Calculated properties

Nb₉Ru₄Os₃ in Pm3̄m by DFT (PBE) → bulk modulus 240 GPa